Relaxed structures from a DFT study of these cases:
- a Ge vacancy with added H near the interface of pseudomorphic Si0.5Ge0.5 on Si(001)
- a Ge vacancy near the interface of pseudomorphic Si0.5Ge0.5 on Si(001)

They can include metastable forms and reference structures, such as a clean host or a free molecule. Learned potentials proposed many of the starting structures, and made any amorphous part.

A periodic cell (Ge59HSi180, charge -1, net moment 2 μB), relaxed in r2SCAN:
240
Lattice="12.174 0 0 0 12.174 0 0 0 33.1968" pbc="T T T"
Ge 7.917 0.593 0.704
Si 11.596 1.816 0.69
Si 3.051 3.021 0.744
Si 6.681 4.266 0.686
Ge 10.35 5.47 0.683
Ge 1.839 6.67 0.729
Si 5.471 7.963 0.701
Ge 9.123 9.159 0.714
Ge 0.634 10.309 0.715
Si 4.275 11.571 0.738
Ge 0.034 0.019 2.126
Si 3.663 1.206 2.125
Ge 7.263 2.453 2.12
Ge 11.006 3.627 2.115
Si 2.424 4.817 2.125
Ge 6.085 6.111 2.068
Ge 9.794 7.317 2.145
Si 1.239 8.496 2.14
Si 4.903 9.762 2.108
Si 8.492 10.96 2.139
Si 1.874 0.612 3.528
Si 5.459 1.79 3.526
Ge 9.137 3.042 3.536
Si 0.637 4.258 3.534
Ge 4.24 5.477 3.512
Ge 7.909 6.732 3.545
Si 11.645 7.88 3.533
Ge 3.071 9.149 3.523
Si 6.694 10.36 3.522
Ge 10.328 11.554 3.522
Ge 4.88 3.619 4.948
Si 0.038 6.066 4.902
Si 3.669 7.309 4.917
Si 7.3 8.567 4.917
Ge 11.005 9.7 4.923
Si 2.478 11.003 4.92
Si 6.094 12.171 4.909
Ge 9.738 1.211 5.003
Ge 1.236 2.426 4.955
Ge 8.514 4.875 4.979
Si 7.863 0.614 6.337
Ge 1.863 6.666 6.319
Ge 5.495 7.901 6.315
Ge 9.136 9.096 6.345
Si 4.282 11.598 6.288
Si 11.588 1.818 6.386
Si 3.058 3.054 6.366
Si 6.7 4.221 6.362
Ge 10.411 5.477 6.363
Ge 0.657 10.415 6.351
Si 7.28 2.415 7.72
Si 11.007 3.625 7.743
Si 2.49 4.853 7.74
Ge 4.868 9.782 7.715
Ge 8.572 11.002 7.747
Si 0.019 0.039 7.796
Ge 3.669 1.216 7.753
Ge 6.121 6.046 7.779
Si 9.738 7.281 7.774
Ge 1.213 8.518 7.756
Si 5.504 1.864 9.146
Ge 9.137 3.011 9.09
Ge 0.667 4.25 9.147
Si 1.826 0.638 9.169
Si 4.267 5.445 9.152
Si 7.97 6.664 9.162
Ge 11.54 7.891 9.206
Ge 3.045 9.164 9.189
Ge 6.721 10.363 9.163
Si 10.399 11.574 9.174
Si 4.867 3.643 10.536
Si 2.405 11.016 10.542
Ge 6.136 0.066 10.581
Ge 9.819 1.233 10.601
Si 1.25 2.426 10.581
Ge 8.638 4.861 10.58
Si 0.02 6.045 10.581
Ge 3.677 7.271 10.577
Ge 7.343 8.484 10.57
Si 10.927 9.756 10.563
Si 3.064 3.063 11.932
Ge 6.719 4.218 11.936
Si 1.821 6.662 11.938
Ge 0.565 10.45 11.949
Ge 4.229 11.616 11.948
Si 7.983 0.605 12
Si 5.509 7.877 11.963
Si 9.164 9.107 11.973
Ge 11.565 2.168 12.078
Ge 10.579 5.129 12.096
Si 12.112 0.14 13.341
Si 3.642 1.274 13.343
Si 2.409 4.857 13.331
Ge 9.752 7.176 13.312
Ge 1.197 8.518 13.318
Ge 4.89 9.725 13.326
Si 8.581 10.942 13.345
Si 7.351 2.41 13.366
Ge 6.065 6.059 13.399
H 10.277 3.459 14.182
Si 0.529 4.245 14.597
Ge 1.807 0.631 14.72
Si 10.366 11.578 14.733
Ge 5.485 1.831 14.758
Si 4.196 5.445 14.765
Si 7.926 6.644 14.765
Ge 11.525 7.933 14.777
Ge 3.052 9.08 14.767
Ge 6.739 10.374 14.753
Si 9.031 3.041 14.874
Ge 1.169 2.506 16.117
Ge 12.166 6.02 16.117
Ge 9.691 1.182 16.188
Si 4.84 3.667 16.157
Si 8.462 4.87 16.202
Si 3.638 7.244 16.168
Ge 7.316 8.479 16.161
Si 10.94 9.786 16.151
Ge 2.426 10.956 16.169
Si 6.073 12.171 16.178
Si 11.546 1.831 17.549
Si 3.036 3.053 17.531
Si 10.315 5.452 17.535
Si 1.819 6.674 17.539
Si 5.445 7.885 17.537
Si 9.149 9.141 17.543
Si 0.571 10.348 17.544
Si 7.861 0.578 17.577
Si 6.644 4.27 17.55
Si 4.269 11.566 17.55
Si 12.161 0.004 18.904
Si 3.64 1.222 18.896
Si 7.274 2.435 18.905
Si 10.93 3.645 18.912
Si 2.428 4.863 18.91
Si 6.06 6.085 18.923
Si 9.743 7.298 18.891
Si 1.198 8.511 18.889
Si 4.855 9.723 18.897
Si 8.499 10.937 18.923
Si 1.817 0.606 20.262
Si 5.457 1.825 20.273
Si 9.105 3.037 20.27
Si 0.593 4.254 20.263
Si 4.242 5.474 20.285
Si 7.908 6.695 20.257
Si 11.559 7.901 20.266
Si 3.024 9.125 20.256
Si 6.676 10.324 20.276
Si 10.333 11.565 20.267
Si 9.722 1.213 21.632
Si 1.206 2.43 21.627
Si 4.856 3.648 21.641
Si 8.509 4.869 21.627
Si 12.167 6.079 21.631
Si 3.635 7.306 21.633
Si 7.295 8.507 21.636
Si 10.947 9.733 21.623
Si 2.424 10.952 21.624
Si 6.072 12.165 21.625
Si 7.899 0.599 22.991
Si 11.553 1.822 22.989
Si 3.029 3.038 22.994
Si 6.687 4.258 22.994
Si 10.338 5.472 22.99
Si 1.814 6.692 22.996
Si 5.466 7.904 22.994
Si 9.124 9.124 22.991
Si 0.598 10.344 22.987
Si 4.249 11.558 22.989
Si 3.643 1.212 24.352
Si 7.298 2.429 24.352
Si 10.95 3.648 24.354
Si 2.426 4.866 24.356
Si 6.078 6.081 24.359
Si 9.734 7.299 24.354
Si 1.207 8.52 24.354
Si 4.863 9.734 24.352
Si 8.514 10.95 24.354
Si 12.164 12.17 24.352
Si 1.818 0.607 25.713
Si 5.472 1.821 25.712
Si 9.126 3.036 25.716
Si 0.601 4.26 25.717
Si 4.254 5.47 25.718
Si 7.909 6.689 25.717
Si 11.558 7.911 25.719
Si 3.037 9.127 25.712
Si 6.689 10.34 25.715
Si 10.34 11.561 25.716
Si 9.737 1.213 27.082
Si 1.215 2.435 27.077
Si 4.868 3.644 27.079
Si 8.519 4.862 27.08
Si 12.17 6.086 27.082
Si 3.646 7.3 27.074
Si 7.301 8.515 27.078
Si 10.951 9.738 27.082
Si 2.432 10.955 27.072
Si 6.083 12.169 27.074
Si 7.907 0.604 28.439
Si 11.568 1.823 28.441
Si 3.043 3.041 28.44
Si 6.695 4.251 28.443
Si 10.345 5.473 28.443
Si 1.825 6.696 28.443
Si 5.473 7.902 28.434
Si 9.124 9.128 28.443
Si 0.61 10.349 28.436
Si 4.258 11.562 28.435
Si 0.014 0 29.803
Si 3.652 1.214 29.801
Si 7.302 2.425 29.809
Si 10.962 3.647 29.806
Si 2.441 4.87 29.803
Si 6.082 6.078 29.8
Si 9.732 7.299 29.803
Si 1.22 8.528 29.801
Si 4.87 9.731 29.789
Si 8.521 10.958 29.805
Si 1.84 0.602 31.177
Si 5.469 1.824 31.172
Si 9.134 3.033 31.164
Si 0.623 4.251 31.164
Si 4.263 5.476 31.176
Si 7.902 6.692 31.164
Si 11.564 7.915 31.152
Si 3.052 9.13 31.163
Si 6.687 10.345 31.157
Si 10.36 11.569 31.155
Si 9.774 1.217 32.527
Si 1.242 2.432 32.541
Si 4.853 3.645 32.547
Si 8.493 4.852 32.513
Si 0.011 6.089 32.496
Si 3.674 7.316 32.53
Si 7.285 8.521 32.52
Si 10.963 9.743 32.507
Si 2.478 10.955 32.537
Si 6.064 12.162 32.522

A periodic cell (Ge59HSi180, charge -3), relaxed in r2SCAN:
240
Lattice="12.174 0 0 0 12.174 0 0 0 33.1968" pbc="T T T"
Ge 7.914 0.601 0.71
Si 11.594 1.823 0.695
Si 3.05 3.029 0.749
Si 6.678 4.273 0.696
Ge 10.348 5.477 0.69
Ge 1.838 6.675 0.739
Si 5.469 7.97 0.71
Ge 9.123 9.166 0.72
Ge 0.631 10.317 0.718
Si 4.272 11.578 0.745
Ge 0.033 0.028 2.132
Si 3.66 1.216 2.131
Ge 7.259 2.46 2.131
Ge 11.003 3.634 2.123
Si 2.424 4.822 2.136
Ge 6.084 6.119 2.08
Si 1.233 8.506 2.146
Si 4.899 9.771 2.119
Si 8.491 10.967 2.144
Ge 9.792 7.325 2.154
Si 1.872 0.626 3.535
Si 5.453 1.8 3.538
Ge 9.134 3.052 3.547
Si 0.634 4.268 3.544
Ge 4.239 5.483 3.527
Si 11.643 7.889 3.543
Ge 3.061 9.163 3.532
Si 6.694 10.371 3.529
Ge 10.327 11.566 3.529
Ge 7.908 6.745 3.559
Si 6.096 0.007 4.918
Si 0.033 6.075 4.913
Si 3.656 7.32 4.923
Si 7.301 8.585 4.931
Ge 11.004 9.714 4.931
Si 2.474 11.02 4.929
Ge 9.738 1.221 5.014
Ge 1.231 2.437 4.966
Ge 4.877 3.625 4.969
Ge 8.513 4.886 4.992
Ge 1.857 6.673 6.335
Ge 5.483 7.919 6.313
Si 4.281 11.611 6.294
Si 7.863 0.63 6.351
Si 11.584 1.834 6.403
Si 3.048 3.066 6.386
Si 6.703 4.229 6.38
Ge 10.408 5.489 6.38
Ge 9.137 9.12 6.36
Ge 0.654 10.436 6.362
Si 7.298 2.427 7.744
Ge 4.863 9.796 7.723
Si 0.015 0.056 7.817
Ge 3.668 1.224 7.764
Si 11.004 3.638 7.764
Si 2.467 4.857 7.768
Ge 6.104 6.066 7.774
Si 9.729 7.3 7.782
Ge 1.204 8.535 7.761
Ge 8.584 11.031 7.773
Ge 9.147 3.038 9.133
Si 1.827 0.648 9.186
Si 5.509 1.876 9.151
Ge 0.646 4.261 9.191
Si 4.261 5.451 9.158
Si 7.944 6.687 9.152
Ge 11.537 7.901 9.21
Ge 3.041 9.167 9.197
Ge 6.718 10.382 9.169
Si 10.402 11.625 9.224
Si 4.879 3.653 10.54
Ge 6.145 0.084 10.589
Si 1.253 2.424 10.613
Ge 8.647 4.93 10.583
Si 12.133 6.059 10.612
Ge 3.659 7.267 10.589
Ge 7.329 8.503 10.572
Si 10.922 9.771 10.565
Si 2.404 11.017 10.553
Ge 9.875 1.297 10.682
Si 3.085 3.061 11.932
Ge 6.729 4.248 11.929
Si 1.803 6.625 11.941
Si 7.994 0.639 12.01
Si 5.499 7.88 11.966
Si 9.146 9.149 11.975
Ge 0.575 10.408 11.96
Ge 4.236 11.618 11.952
Ge 11.664 2.187 12.232
Ge 10.541 5.131 12.162
Si 3.643 1.269 13.349
Si 2.375 4.815 13.341
Ge 9.719 7.215 13.278
Ge 1.197 8.477 13.322
Ge 4.886 9.725 13.332
Si 8.579 10.972 13.346
Si 12.147 0.083 13.354
Si 7.349 2.438 13.367
Ge 6.048 6.062 13.408
H 10.303 3.496 14.232
Si 0.409 4.068 14.438
Ge 1.824 0.606 14.743
Si 10.38 11.559 14.737
Ge 5.49 1.832 14.758
Si 4.171 5.43 14.754
Si 7.922 6.655 14.758
Ge 11.511 7.891 14.768
Ge 3.051 9.06 14.769
Ge 6.742 10.375 14.751
Si 9.033 3.049 14.877
Ge 12.151 5.912 16.032
Ge 1.185 2.511 16.104
Si 10.945 9.754 16.145
Ge 9.705 1.179 16.181
Si 4.834 3.663 16.158
Si 8.455 4.874 16.199
Si 3.63 7.223 16.167
Ge 7.307 8.476 16.164
Ge 2.44 10.932 16.179
Si 6.079 12.169 16.177
Si 11.565 1.823 17.539
Si 3.039 3.031 17.534
Si 6.639 4.267 17.543
Si 10.323 5.439 17.517
Si 1.78 6.638 17.49
Si 5.438 7.875 17.538
Si 9.151 9.127 17.54
Si 0.572 10.33 17.542
Si 7.872 0.572 17.57
Si 4.279 11.554 17.556
Si 3.649 1.211 18.901
Si 7.276 2.429 18.898
Si 10.93 3.632 18.9
Si 2.422 4.854 18.893
Si 6.06 6.077 18.923
Si 9.746 7.281 18.882
Si 1.197 8.478 18.865
Si 4.856 9.712 18.901
Si 8.504 10.927 18.919
Si 12.162 12.168 18.898
Si 3.018 9.108 20.248
Si 1.818 0.595 20.258
Si 5.465 1.813 20.273
Si 9.108 3.029 20.264
Si 0.593 4.244 20.254
Si 4.234 5.468 20.273
Si 7.913 6.685 20.255
Si 11.56 7.889 20.256
Si 6.68 10.313 20.274
Si 10.337 11.556 20.265
Si 9.722 1.205 21.628
Si 1.204 2.421 21.621
Si 4.853 3.642 21.631
Si 8.511 4.859 21.624
Si 12.168 6.069 21.625
Si 3.636 7.297 21.63
Si 7.298 8.498 21.635
Si 10.95 9.722 21.619
Si 2.422 10.94 21.616
Si 6.079 12.154 21.626
Si 7.903 0.59 22.992
Si 11.553 1.817 22.986
Si 3.028 3.031 22.989
Si 6.684 4.254 22.988
Si 10.34 5.465 22.988
Si 1.814 6.686 22.992
Si 5.468 7.899 22.992
Si 9.127 9.116 22.989
Si 0.599 10.337 22.985
Si 4.248 11.55 22.981
Si 3.642 1.205 24.349
Si 7.296 2.424 24.348
Si 4.863 9.73 24.349
Si 12.164 12.165 24.349
Si 10.95 3.642 24.353
Si 2.427 4.86 24.353
Si 6.079 6.076 24.357
Si 9.735 7.292 24.353
Si 1.208 8.514 24.353
Si 8.519 10.942 24.355
Si 1.817 0.603 25.713
Si 5.471 1.817 25.711
Si 9.123 3.034 25.715
Si 0.602 4.257 25.717
Si 4.254 5.467 25.717
Si 7.909 6.686 25.717
Si 11.559 7.907 25.719
Si 3.037 9.124 25.713
Si 6.689 10.337 25.714
Si 10.343 11.557 25.718
Si 9.736 1.21 27.081
Si 1.215 2.432 27.078
Si 4.869 3.642 27.077
Si 8.519 4.859 27.081
Si 12.17 6.084 27.083
Si 3.646 7.297 27.074
Si 7.301 8.513 27.078
Si 10.953 9.734 27.085
Si 2.432 10.953 27.073
Si 6.083 12.166 27.074
Si 7.907 0.604 28.439
Si 11.566 1.824 28.442
Si 3.043 3.041 28.441
Si 6.693 4.251 28.444
Si 10.344 5.473 28.444
Si 1.825 6.696 28.444
Si 5.473 7.902 28.435
Si 9.124 9.128 28.445
Si 0.611 10.349 28.44
Si 4.257 11.562 28.437
Si 0.012 0.002 29.806
Si 3.652 1.215 29.805
Si 7.301 2.425 29.811
Si 10.96 3.648 29.809
Si 2.441 4.872 29.806
Si 6.08 6.079 29.805
Si 9.731 7.3 29.806
Si 1.221 8.528 29.805
Si 4.869 9.732 29.793
Si 8.519 10.959 29.808
Si 1.838 0.606 31.181
Si 5.469 1.828 31.177
Si 9.132 3.037 31.168
Si 0.621 4.255 31.167
Si 4.261 5.479 31.182
Si 7.9 6.696 31.17
Si 11.564 7.917 31.156
Si 3.052 9.133 31.168
Si 6.685 10.349 31.162
Si 10.357 11.573 31.158
Si 9.772 1.222 32.532
Si 1.241 2.437 32.545
Si 8.49 4.856 32.519
Si 0.011 6.092 32.502
Si 3.673 7.319 32.537
Si 7.282 8.526 32.526
Si 10.961 9.747 32.508
Si 2.478 10.96 32.542
Si 6.061 12.166 32.528
Si 4.853 3.65 32.552

A periodic cell (Ge59HSi180, charge -2, net moment 1 μB), relaxed in r2SCAN:
240
Lattice="12.174 0 0 0 12.174 0 0 0 33.1968" pbc="T T T"
Ge 7.914 0.607 0.708
Si 11.595 1.828 0.692
Si 3.051 3.034 0.747
Si 6.681 4.279 0.693
Ge 10.35 5.482 0.688
Ge 1.838 6.681 0.735
Si 5.47 7.975 0.708
Ge 9.122 9.171 0.719
Ge 0.632 10.321 0.717
Si 4.273 11.582 0.742
Ge 0.033 0.033 2.129
Si 3.663 1.221 2.129
Ge 7.261 2.466 2.128
Ge 11.005 3.639 2.12
Si 2.425 4.829 2.133
Ge 6.086 6.125 2.079
Si 1.235 8.51 2.144
Si 4.9 9.776 2.116
Si 8.491 10.974 2.143
Ge 9.794 7.33 2.152
Si 1.873 0.632 3.53
Si 5.456 1.806 3.537
Ge 9.137 3.057 3.544
Si 0.637 4.273 3.541
Ge 4.241 5.489 3.524
Si 11.644 7.896 3.541
Ge 3.064 9.166 3.53
Si 6.693 10.379 3.528
Ge 10.328 11.571 3.527
Ge 7.911 6.75 3.558
Si 6.098 0.015 4.921
Si 0.035 6.081 4.911
Si 3.66 7.324 4.923
Si 7.304 8.592 4.928
Ge 11.005 9.72 4.931
Si 2.475 11.026 4.923
Ge 9.741 1.227 5.012
Ge 1.235 2.443 4.964
Ge 4.88 3.632 4.968
Ge 8.515 4.891 4.989
Ge 1.858 6.679 6.333
Ge 5.489 7.921 6.312
Si 4.279 11.618 6.293
Si 7.868 0.636 6.353
Si 11.588 1.84 6.4
Si 3.051 3.072 6.384
Si 6.707 4.235 6.38
Ge 10.41 5.495 6.377
Ge 9.138 9.128 6.362
Ge 0.657 10.443 6.357
Si 7.304 2.435 7.746
Ge 4.866 9.801 7.716
Si 0.019 0.063 7.813
Ge 3.67 1.232 7.765
Si 11.007 3.644 7.763
Si 2.468 4.864 7.767
Ge 6.11 6.071 7.776
Si 9.732 7.305 7.779
Ge 1.206 8.543 7.755
Ge 8.588 11.039 7.777
Si 5.513 1.88 9.149
Ge 9.153 3.047 9.138
Si 1.827 0.654 9.186
Ge 0.646 4.268 9.192
Si 4.264 5.457 9.154
Si 7.952 6.689 9.156
Ge 11.539 7.912 9.203
Ge 3.045 9.171 9.189
Ge 6.718 10.387 9.164
Si 10.409 11.636 9.225
Si 4.883 3.659 10.535
Si 2.409 11.019 10.547
Ge 6.147 0.087 10.587
Si 1.255 2.43 10.615
Ge 8.654 4.932 10.594
Si 12.135 6.074 10.605
Ge 3.663 7.274 10.584
Ge 7.331 8.509 10.567
Si 10.924 9.778 10.561
Ge 9.879 1.311 10.693
Si 3.091 3.062 11.926
Ge 6.729 4.251 11.928
Si 1.806 6.633 11.933
Ge 4.237 11.621 11.949
Si 7.991 0.647 12.011
Si 5.501 7.885 11.96
Si 9.143 9.165 11.97
Ge 0.583 10.401 11.951
Ge 10.549 5.166 12.169
Ge 11.681 2.172 12.253
Si 3.64 1.268 13.347
Si 2.381 4.821 13.325
Ge 9.717 7.238 13.269
Ge 1.198 8.477 13.32
Ge 4.886 9.727 13.328
Si 8.574 10.981 13.345
Si 12.153 0.065 13.351
Si 7.334 2.439 13.367
Ge 6.046 6.067 13.401
H 10.256 3.48 14.168
Si 0.423 4.074 14.423
Ge 1.824 0.597 14.74
Si 7.921 6.66 14.748
Ge 6.739 10.378 14.749
Si 10.378 11.558 14.733
Ge 5.48 1.833 14.758
Si 4.171 5.431 14.753
Ge 11.508 7.9 14.764
Ge 3.051 9.06 14.764
Si 9.021 3.044 14.87
Ge 12.147 5.913 16.013
Ge 1.177 2.503 16.093
Si 10.942 9.758 16.146
Ge 9.704 1.18 16.173
Si 4.831 3.664 16.155
Si 8.454 4.878 16.189
Si 3.628 7.224 16.163
Ge 7.307 8.478 16.159
Ge 2.442 10.929 16.178
Si 6.075 12.171 16.175
Si 11.56 1.823 17.535
Si 3.03 3.038 17.524
Si 6.64 4.269 17.537
Si 10.322 5.44 17.506
Si 1.777 6.633 17.483
Si 5.436 7.876 17.532
Si 9.147 9.129 17.538
Si 0.571 10.332 17.539
Si 7.871 0.574 17.565
Si 4.278 11.555 17.555
Si 3.641 1.215 18.892
Si 7.275 2.432 18.892
Si 10.928 3.636 18.895
Si 2.418 4.855 18.89
Si 6.057 6.079 18.917
Si 9.745 7.281 18.875
Si 1.19 8.477 18.859
Si 4.856 9.712 18.898
Si 8.501 10.93 18.915
Si 12.16 12.169 18.895
Si 7.91 6.686 20.247
Si 3.013 9.108 20.239
Si 1.815 0.598 20.254
Si 5.46 1.819 20.264
Si 9.107 3.032 20.259
Si 0.589 4.247 20.25
Si 4.232 5.469 20.27
Si 11.557 7.891 20.253
Si 6.679 10.316 20.271
Si 10.334 11.558 20.261
Si 9.72 1.208 21.624
Si 1.203 2.425 21.617
Si 4.853 3.644 21.628
Si 8.509 4.862 21.619
Si 12.165 6.071 21.622
Si 3.633 7.299 21.624
Si 7.299 8.499 21.629
Si 10.947 9.725 21.614
Si 2.42 10.94 21.61
Si 6.074 12.159 21.619
Si 7.899 0.595 22.986
Si 11.551 1.819 22.983
Si 3.026 3.035 22.986
Si 6.684 4.256 22.985
Si 10.337 5.469 22.984
Si 1.812 6.689 22.989
Si 5.466 7.9 22.985
Si 9.125 9.119 22.986
Si 0.596 10.339 22.98
Si 4.246 11.552 22.977
Si 3.641 1.208 24.343
Si 7.296 2.427 24.346
Si 10.948 3.646 24.349
Si 2.426 4.863 24.35
Si 1.206 8.517 24.349
Si 4.862 9.732 24.344
Si 8.515 10.947 24.349
Si 12.163 12.168 24.345
Si 6.077 6.079 24.352
Si 9.734 7.296 24.35
Si 1.816 0.607 25.708
Si 5.469 1.82 25.706
Si 9.123 3.037 25.711
Si 0.6 4.261 25.713
Si 4.252 5.471 25.713
Si 7.907 6.689 25.713
Si 11.557 7.911 25.716
Si 3.036 9.127 25.707
Si 6.688 10.34 25.709
Si 10.34 11.561 25.713
Si 9.736 1.215 27.078
Si 1.215 2.436 27.074
Si 4.867 3.645 27.074
Si 8.518 4.863 27.077
Si 12.17 6.088 27.08
Si 3.645 7.301 27.071
Si 7.3 8.517 27.075
Si 10.951 9.739 27.08
Si 2.432 10.957 27.069
Si 6.082 12.17 27.07
Si 7.905 0.608 28.437
Si 11.566 1.828 28.439
Si 3.042 3.045 28.438
Si 6.692 4.255 28.441
Si 10.344 5.477 28.442
Si 1.824 6.7 28.441
Si 5.472 7.907 28.432
Si 9.123 9.132 28.442
Si 0.61 10.353 28.435
Si 4.256 11.566 28.434
Si 0.013 0.006 29.802
Si 3.652 1.22 29.801
Si 7.3 2.43 29.808
Si 10.961 3.653 29.805
Si 2.441 4.876 29.803
Si 6.081 6.084 29.8
Si 9.731 7.304 29.803
Si 1.22 8.533 29.801
Si 4.869 9.736 29.789
Si 8.519 10.963 29.805
Si 1.839 0.611 31.177
Si 5.468 1.833 31.174
Si 9.133 3.041 31.165
Si 0.622 4.26 31.164
Si 4.262 5.485 31.178
Si 7.9 6.7 31.166
Si 11.563 7.922 31.153
Si 3.052 9.138 31.165
Si 6.685 10.353 31.159
Si 10.357 11.577 31.155
Si 9.772 1.227 32.529
Si 1.242 2.442 32.543
Si 4.854 3.657 32.55
Si 8.492 4.862 32.517
Si 0.012 6.097 32.5
Si 3.674 7.325 32.534
Si 7.283 8.53 32.524
Si 10.961 9.752 32.508
Si 2.478 10.964 32.539
Si 6.062 12.171 32.525
